With B3LYP-D4/C-PCM, we obtain for the intermediate in the aqueous oxidation of the Si-Ge bond of Si(OSiH3)3-GeH3 (a cluster model of SiGe under its native oxide) by peracetic acid (3 further explicit waters, etchant at 1 mol/L, multistep oxidation; at this point: adduct) a Si-Ge distance (bond to the leaving group) of 2.428 Å.
With r2SCAN, we obtain for Cl on O's site in a stack of amorphous SiO2 between TaN(001) electrodes with 4.0 more O per nm² (2.5 Å from the electrode's outer plane at interface 1, at a site bonded to 1 Si + 1 Ta, 8.0×10¹³ per cm²) (remark: one site in one model) a number of Bader electrons that the electrode gains from the defect of 0.53, a length of the Cl atom's shortest bond, to Si of 2.09 Å and a Bader charge of the Cl atom of -0.78 e.
Calculations on the band of the skeletal bend at C bonded to two C and N (mixed with the bend of CH bonded to two C; the highest in wavenumber of 4 such; one mode per cell) at the reacting site after the step OH* + aniline → NHPh* + H2O on hydroxylated (-111) surface of monoclinic HfO2 with 2.3 terminal OH/nm² and 2.3 bridging OH/nm² (1.3 nm² cell) with rev-vdW-DF2 (remark: not checked against measurements; the product may have lower forms) yield an infrared intensity (per cell, field normal to the surface) of 24 km/mol.
With rev-vdW-DF2 on r2SCAN+rVV10 geometries, we obtain for one NH3 molecule in Si22C22O33H66 model of organosilicate glass (SiCOH) with a methyl-to-silicon ratio of 1 (at one cell's lowest site, centred 2.46 Å from the nearest atom of the undisturbed glass, closest contact H to O 2.27 Å) (remark: not checked against measurements; the glass is a bond-switching model) a solution energy (from the free gas, negative if bound) of -0.35 eV.
With r2SCAN+rVV10, we obtain for a Cl atom (in Cl4Ta; bonded to Ta, and to Ti of the surface; Cl-Ta 2.43 Å, Cl-surface Ti 2.43 Å; one of 2 alike) of reacted TaCl5 (split into Cl4Ta (on Si and Ti) and Cl (on Ti)) on bare (001) surface of C54-TiSi2 (coverage 0.64 per nm²) (remark: the thin slab distorts; the surface is metastable, as it has a lower form; other products may be lower) a height above the adsorbate-free surface's top heavy atom of 2.4 Å.
Calculations on the 180° domain wall on (10-10) in wurtzite Al0.954La0.046N (the zigzag inversion boundary IDB*, one random arrangement of 216 sites) with r2SCAN+rVV10 yield a mean bond length of Al (inside a domain) of 1.899 Å, a mean bond length of La (inside a domain) of 2.297 Å, a mean bond length of Al (at the wall) of 1.894 Å and a mean bond length of La (at the wall) of 2.372 Å.
Calculations on a free-standing (100) slab of polar orthorhombic (Pca21) ZrO2 with 6 cation layers (polar axis c, with 1 NH3 taken up on each face per 26 Å² cell) with r2SCAN+rVV10 (remark: not checked against measurements) yield a mean bond length of OH bound to 2 cations (at the surface) of 2.16 Å and a mean Bader charge of OH bound to 2 cations (at the surface) of -0.71 e.
With TASK on r2SCAN geometries, we obtain for Ge-doped In2O3 (Ia-3, 6.25% of In sites substituted, 1.9×10²¹ cm⁻³) (periodic array of neutral dopants, site beside 6 O, at the undoped r2SCAN lattice, site symmetry -3, no spin-orbit coupling) (remark: not checked against measurements; another form is close in energy, and other methods may prefer it) a shift on doping of the lowest level into which the valence band edge splits of -0.080 eV, a spectral weight of the lowest level into which the valence band edge splits of 14 %, a shift on doping of the second-lowest level into which the valence band edge splits of -0.020 eV and a spectral weight of the second-lowest level into which the valence band edge splits of 71 %.
With r2SCAN, we obtain for an In atom (with a share of the trapped electrons; neighbours O at 2.06, 2.21, 2.41 and 2.42 Å; nearest metal In at 2.85 Å; 2.13 Å from the defect) at an O vacancy holding one H (charge -1; as H on metal; the missing O was bonded to 2 In, 1 Ga and 1 Zn; nearest metals In at 1.3 Å, In at 2.1 Å, Ga at 2.3 Å, Zn at 2.7 Å and Ga at 3.4 Å) in a-InGaZnO4 cooled at a rate of 3 × 10¹² K/s (remark: a learned potential made the glass; metals trap two of the electrons, and in HSE06 such forms are almost never as stable as charge +1) a gain of s electrons in the atom's sphere (relative to the same atom without the defect) of 0.22.
With ωB97M-V//ωB97X-D3(BJ), we obtain for the gas-phase oxidative addition PtCl2(CO)2 + SiH2Cl2 → PtH(SiHCl2)Cl2(CO)2 (remark: this method missed its lab check on transition metals' reaction enthalpies) a reaction enthalpy at 298 K of 11.3 kJ/mol, a Gibbs energy of reaction at 100 °C and 1 bar of 71.2 kJ/mol, a Gibbs energy of reaction at 200 °C and 1 bar of 88.3 kJ/mol, a Gibbs energy of reaction at 300 °C and 1 bar of 105.3 kJ/mol and a Gibbs energy of reaction at 400 °C and 1 bar of 122.3 kJ/mol.
With rev-vdW-DF2, we obtain for an adlayer of acac on Ni/Si-terminated NiSi(010) (axes b < a < c) (1.16 nm² cell, acac: acetylacetonate) a work function (0.9 per nm²) of 4.51 eV, a mean Bader charge per adsorbate (0.9 per nm²) of -2.19 e, a work function (1.7 per nm²) of 4.12 eV, a mean Bader charge per adsorbate (1.7 per nm²) of -2.17 e, a work function (2.6 per nm²) of 4.00 eV and a mean Bader charge per adsorbate (2.6 per nm²) of -2.02 e.
With scalar-relativistic PBE0, we obtain for an isolated neutral Rb–Hf atom pair (lowest electronic state found, relative to the separate atoms) (remark: not checked against measurements; lacks spin-orbit coupling, which matters here) an interaction energy (3 Å apart) of -0.053 eV.
Calculations on the band of the symmetric Mo-O stretch of O bonded to Mo (one mode per cell) at the reacting site after the step Si-H* + MoO2Cl2 → Si-MoO2Cl* + HCl on H-passivated Si(110) surface with one H bonded to each top-layer Si (1.3 nm² cell) with PBEsol (remark: the product may have lower forms) yield a mean length of the stretching bonds of 1.691 Å.
With optB88-vdW//r2SCAN+rVV10, we obtain for the reaction Mo(C6H6)2 → C12H11Mo* + H* (by C-H scission) at a full inhibitor layer of bis(dimethylamino)dimethylsilane (bound by SiMe2(NMe2)2 → SiC6H17N2* + ½ H2; 2.0 per nm²) on clean Mo(110) (1.54 nm² cell) (remark: not checked against measurements; an unconfirmed saddle; the inhibitors move aside, over an unknown barrier) an activation barrier (from the adsorbed state) of 2.06 eV.
With RPBE//r2SCAN+rVV10, we obtain for the etch step *TiF2 + *O + HF(g) + H2O(g) → *TiF2-F + *O-H + H2O(g) (HF splitting its H-F bond over TiF2 and O, with H2O as the proton's relay) on fluorinated anatase TiO2(101), with 5.2 terminal F and 5.2 bridging F per nm² (1.16 nm² cell) (remark: not checked against measurements; a higher saddle may lie on the way; the product is barely a minimum; the saddle covers only a later part of the step; the saddle covers only part of the step) a reverse barrier (from the adsorbed products) of 0.16 eV.
With PBE0-D3(BJ)//ωB97X-D3(BJ), we obtain for gaseous BBrI2 (name: bromodiiodoborane) (remark: not checked against measurements) an adiabatic ionization energy (the cation is rearranged) of 9.15 eV, a vertical electron affinity of 0.87 eV, an adiabatic electron affinity of 1.26 eV and an anion vertical detachment energy of 2.05 eV.
Calculations on gaseous Mo(NtBu)2(NH2) (name: amidobis(tert-butylimido)molybdenum) with binary-encounter-Bethe (BEB) theory on Hartree-Fock orbitals with an ωB97M-V threshold (remark: not checked against measurements; Hartree-Fock's electronic state may differ from DFT's) yield a total electron-impact ionization cross section at 8 eV of 0.113 Å², a total electron-impact ionization cross section at 10 eV of 0.457 Å², a total electron-impact ionization cross section at 12 eV of 1.32 Å², a total electron-impact ionization cross section at 15 eV of 3.82 Å², a total electron-impact ionization cross section at 20 eV of 10.6 Å² and a total electron-impact ionization cross section at 30 eV of 20.7 Å².
With scalar-relativistic CCSD(T), we obtain for an isolated neutral Mn–Cu atom pair (lowest electronic state found, head-on collision, by centre-of-mass energy) (remark: not checked against measurements; less sure, as one determinant describes the pair poorly) a distance of closest approach (at 100 eV) of 0.946 Å and a distance of closest approach (at 1000 eV) of 0.523 Å.
With harmonic transition-state theory on optB88-vdW//rev-vdW-DF2, we obtain for the Si(CH3)2* fragmentation step giving SiCH3* + CH3* on an Co(0001) slab (remark: the same calculation in rev-vdW-DF2 missed its lab check on barriers) a log10 of the forward rate constant in s⁻¹ (200 °C) of 6.8, a log10 of the forward rate constant in s⁻¹ (300 °C) of 7.8, a log10 of the forward rate constant in s⁻¹ (400 °C) of 8.5 and a log10 of the backward rate constant in s⁻¹ (300 °C, per site at unit coverages) of 7.0.
With CCSD(T)//ωB97X-D3(BJ), we obtain for gaseous HfMeF2 (name: difluoro(methyl)hafnium) (remark: not checked against measurements) a vertical ionization energy of 7.70 eV, an adiabatic ionization energy of 7.32 eV, a vertical electron affinity of 0.98 eV, an adiabatic electron affinity of 1.05 eV and an anion vertical detachment energy of 1.09 eV.
With r2SCAN+rVV10, we obtain for PhSH adsorbed on bare α-MoO3(010) (coverage 0.77 per nm², intact) (remark: the gap nearly closes, so it's sensitive to the cell and method) a shortest nonbonded distance from adsorbate S to surface O of 3.07 Å and a largest change in S-C bond length on adsorption of -0.012 Å.
With r2SCAN-D4/SMD//B3LYP-D4 with no outer waters, we obtain for the aqueous conversion of [TaOCl(OH)3(H2O)]⁻ (distorted octahedral, singlet) to [TaOCl(OH)3]⁻ (square pyramidal, singlet) (balanced by liquid water) (remark: not checked against measurements) a standard Gibbs energy change at 25 °C of 3.1 kJ/mol.
With ωB97M-V//ωB97X-D3(BJ), we obtain for the gas-phase dissociation Zr(NMe2)⁺ (rearranged) → Zr⁺ + NMe2 (remark: not checked against measurements; an atom's spin-orbit lowering may be too small) a dissociation energy at 0 K of 4.24 eV.
With a collision-limit estimate on r2SCAN-D4//PBE0-D3(BJ) with Lindemann falloff, we obtain for the gas-phase reaction N2O → N2 + O (remark: not checked against measurements; the products need a change of spin) a log10 of an upper bound on the rate constant in s⁻¹ (300 °C, in 100 Pa of N2) of -10.2.
Calculations on the reaction SiMe3Cl → SiC2H6* + CH3* + Cl* (SiMe3Cl = chlorotrimethylsilane) on clean Ru(0001) (1.01 nm² cell) with RPBE//r2SCAN+rVV10 (remark: not checked against measurements; other bonds change too) yield a reaction energy (from the separated reactants to the adsorbed products, with the surface annealed) of -0.25 eV.
With r2SCAN+rVV10 with HSE06 band edges, we obtain for Zr replacing Mo in 2H-MoSe2 (in the growth that favours it most, with chemical potentials relative to the elements of -2.45 eV for Zr and 0 eV for Mo) (remark: not checked against measurements) a formation energy with Fermi level at valence band top (charge -1) of 1.86 eV, a formation energy with Fermi level at valence band top (charge -2) of 2.58 eV and a formation energy with Fermi level in mid gap of 1.16 eV.
Calculations on an O atom (bonded to 1 In and 2 Ga; 3.46 Å from the defect) at interstitial H (charge -1; as H on metal; nearest metals Zn at 1.6 Å, Ga at 1.8 Å, Ga at 2.7 Å, Ga at 3.4 Å and Ga at 3.4 Å) in amorphous In-Ga-Zn oxide (In:Ga:Zn = 1:4:1) with r2SCAN (remark: such values missed their lab check; a learned potential made the glass; usually not the lowest form at this charge) yield a quadrupole coupling C_Q of ¹⁷O of 3.49 MHz and a field-gradient asymmetry η of 0.33.
Calculations on atomic H adsorbed on fluorinated α-Al2O3(0001), with 5.1 terminal F and 5.1 bridging F per nm² (coverage 0.73 per nm²) with r2SCAN+rVV10 yield a deformation energy of the surface of 0.05 eV, an interaction energy of the deformed adsorbate and surface of -0.19 eV, a nonlocal dispersion term of the adsorption energy of -0.05 eV, a zero-point energy change on adsorption of 0.06 eV and a highest harmonic wavenumber of the adsorbate of 420 cm-1.
With ωB97M-V//r2SCAN+rVV10, we obtain for the reaction Ru(tmm)(CO)3 → RuC7H6O3* (in which the surface's Si-N bond parts; Ru(tmm)(CO)3 = tricarbonyl(trimethylenemethane)ruthenium) on a-Si2N2O with NH2, OH and NH surface densities of 1.7, 3.4 and 3.4 nm⁻² (1.18 nm² cell) (remark: not checked against measurements; its edge-sharing tetrahedra may be unusually reactive; one patch of a glass that a learned potential made; the slab has a lower form) a reaction energy (from the separated reactants to the adsorbed products) of -0.55 eV.
Calculations on gaseous ZnMe2(py) (py: pyridine) with PBE0-D3(BJ) yield a dipole moment of 5.19 D, a HOMO energy of -6.37 eV, a calculated HOMO-LUMO gap of 4.82 eV, a zero-point energy of 423.1 kJ/mol, a standard entropy at 298 K of 437 J/(mol K) and a harmonic wavenumber of the strongest infrared band of 695 cm-1.
With RPBE//rev-vdW-DF2, we obtain for C2 dissociation (C2* → 2 C*) over Rh(211) an activation barrier from the adsorbed reactant of 1.40 eV.
With ωB97X-D3(BJ), we obtain for the gas-phase reaction CoCp(CO) + Si(OH)(NH2)3 → CoH(OSi(NH2)3)Cp(CO) (second reactant: a molecular model of a silanol on nitride; surface modeled: silicon nitride) a reaction entropy at 298 K and 1 bar of -203.0 J/(mol K) and a zero-point contribution to the reaction enthalpy of 1.9 kJ/mol.